Computed values

| crystal | case | method | remark | result |
|---|---|---|---|---|
| HfO2 in the polar orthorhombic Pca2_1 structure with Al replacing 6.25% of the cations and O vacancies on 1.56% (compensating) and 1.56% (uncompensated) of the O sites | stress-free, one quasi-random Hf30Al2O62 cell, lowest unconstrained path found for polarization reversal in 32 formula units | LDA | not checked against measurements; the saddle is unconfirmed; a path that begins at a vacancy wasn't tried | activation barrier for ferroelectric switching 61.2 meV per formula unit |
| Al/Rh-terminated RhAl(110) with adsorbed RhF4 | - | rev-vdW-DF2 | this method missed its lab check | E_ads (negative if bound) -6.54 eV; formation energy, ΔE_form, using solid Rh, HF gas and H2 gas as references -1.51 eV |
| 4H-SiC | Sn on the C site (Sn(C)), 4H polytype, hexagonal (h) C site, neutral, 1e20 defects/cm³, averaged over directions | r2SCAN + T-matrix and Boltzmann transport | this method missed its lab check | lattice thermal conductivity κ_L at room temperature for a boundary mean free path of 20 nm 23.7 W m-1 K-1; lattice thermal conductivity κ_L at room temperature for a boundary mean free path of 100 nm 48.2 W m-1 K-1; lattice thermal conductivity κ_L at room temperature for a boundary mean free path of 1000 nm 76.4 W m-1 K-1 |
| N substituting for O together with added F near the amorphous SiO2/amorphous InGaZnO4 interface (structural model 2) | 6.4 Å into the amorphous InGaZnO4 from interface 1 | TASK | one site in one model; a metastable level in HSE06; includes a wider rearrangement of the stack; the same calculation in HSE06 missed its lab check | trap energy E_T − E_V for the +1/0 transition, with respect to the a-InGaZnO4 valence band 1.06 eV |